tetragonal LiLaMg2 in P4/nmm
functional: DFT-r2SCAN
product of λ and the phonons' mean square energy: 68 meV²
logarithmic mean energy of the phonons that couple in r2SCAN: 12.0 meV

Ac3ThBi4 in C2/m
functional: DFT-r2SCAN
product of λ and the phonons' mean square energy: 19 meV²
logarithmic mean energy of the phonons that couple in r2SCAN: 9.6 meV